formula & space group & theory & density [g/cm³] & mean distance to the nearest neighbour [Å] & lattice constant a [Å] & lattice constant b [Å] & lattice constant c [Å] & β of the conventional cell [°] \\
\hline
RuMgGe$_2$O$_6$ & C2/m & DFT (PBEsol) & 5.582 & 1.881 & 9.775 & 5.187 & 4.726 & 114.5 \\